Experimentally, Mg2NiH4 (C2/c) has a density of 2.72 g/cm³. According to r²SCAN, Mg2NiH4 (space group P-42_1c, #114) has a density of 2.66 g cm⁻³, a formation energy ΔEcp relative to the most competing phases of 29 meV/atom and a cohesive energy per atom of 2.76 eV per atom.
Experiment gives Hf0.5Ti0.5O2 (Pbcn) a density of 7.21 g/cm³. According to r²SCAN, ordered Hf0.5Ti0.5O2 (space group P2/c, #13) has a density of 7.27 g cm⁻³, a formation energy ΔEcp relative to the most competing phases of 20 meV/atom and a cohesive energy per atom of 7.28 eV per atom.
At the r2SCAN+rVV10 level, K2SnTe3 (space group Cmc2_1, #36) shows a density of 3.96 g cm⁻³ and a cohesive energy per atom of 2.86 eV per atom.
According to r²SCAN, L12 Pt3Zn has a density of 18.27 g cm⁻³, a formation energy ΔEcp relative to the most competing phases of -6 meV/atom, a cohesive energy per atom of 4.97 eV per atom and a density of states at the Fermi level of 0.95 per eV per atom.